{"compound": "amorphous InGaZnO4 with a low mass density of 5.53 g cm⁻³", "system": "O atom (bonded to 1 In, 1 Ga and 2 Zn; 3.04 Å from the defect) at interstitial H (charge -1; as a hydroxyl; nearest metals Ga at 2.3 Å, Zn at 2.6 Å, In at 2.8 Å, In at 2.8 Å and Zn at 2.9 Å)", "method": "HSE06 on r2SCAN geometries", "remark": "such values missed their lab check; a learned potential made the glass; it may ionize in a larger cell; metals trap two of the electrons, and in HSE06 such forms are almost never as stable as charge +1; includes a lasting rearrangement of the glass", "¹⁷O NMR quadrupolar coupling parameter C_Q [MHz]": -2.74}
{"compound": "amorphous SiO2 with 4.1 OH per nm²", "system": "reaction O-H* + AlMe3 → O-AlMe2* + CH4 (AlMe3 = trimethylaluminium) at a full inhibitor layer of (dimethylamino)trimethylsilane (bound by SiMe3(NMe2) + H* → SiC3H9* + C2H7N; 2.8 per nm²), 1.45 nm² cell, gas at 10 Pa", "method": "transition-state theory on r2SCAN+rVV10", "remark": "not checked against measurements; one patch of a glass that a learned potential made; the slab has a lower form; with estimated vibrations", "Arrhenius activation energy of the reaction from the adsorbed state at 250 °C [eV]": 0.93, "log10(A / s⁻¹) for the reaction from the adsorbed state at 250 °C": 8.3, "base-10 logarithm of the unimolecular rate constant from the adsorbed state in s⁻¹ at 250 °C": -0.6, "log10 of the backward rate constant (s⁻¹) at 250 °C": -10.9, "log10 of the reaction probability at 250 °C": -12.2}